First-principles data

Q: What does PBEsol on HSE06 geometries give for Fe substituting for Si (Fe_Si) in alpha-quartz silicon dioxide (charge -1, spin 5/2, about C2 symmetry, nucleus: O with 2 Si at 1.60 to 1.63 Å, 4.03 Å from the atom with the most spin, mean of 2 alike)?
A: The a_iso(¹⁷O) is -0.49 MHz, the anisotropic ¹⁷O hyperfine coupling constant b (A∥ = a + 2b) is -0.24 MHz, the ¹⁷O nuclear quadrupole coupling e²Qq/h is -4.88 MHz and the site spin magnetisation (Voronoi-cell integration) is 0.004 electrons.